Zn2InGaO5 (space group P63/mmc, No. 194) was studied in r²SCAN, where its electronic permittivity by r2SCAN equals 4.07.

Within r²SCAN, Sr3(AsO4)2 (space group R-3m) is found to have an electronic permittivity by r2SCAN of 3.13.